First-principles data

| Formula | Space group | Case | Theory | Remark | CBM effective mass [m_0] |
|---|---|---|---|---|---|
| BAl3N4 | P3m1 | - | PBE | - | 0.36 |
| W4Se7S | Cm | - | GFN1-xTB (tight binding) | doubtful | 0.58 |
| ZrGe2N4 | R3m | - | WC | - | 0.15 |
| GaInS2 | P-6m2 | - | r2SCAN+rVV10 | - | 0.19 |
| thortveitite-type Sc2Si2O7 | - | +2% (001) biaxial strain, out-of-plane dimension fixed | PBE | - | 2.15 |
| AlTaO4 | Cmc21 | on the lattice of ScTaO4 | PBE | doubtful | 1.08 |
| pre-perovskite TiPbO3 | - | - | r²SCAN | - | 1.07 |
| SiBr4 | P21/c | pressurized to 1.5 GPa | LDA | - | 0.50 |
| InBNAs | P-6m2 | - | PBEsol+D3(BJ) | - | 0.18 |
| GaSc4YN6 | Cmmm | - | r²SCAN | - | 0.30 |
| MgSiN2 | R3m | - | PBEsol | - | 0.27 |
| Zn2Mg2S3Se | P3m1 | - | GLLB-SC | - | 0.23 |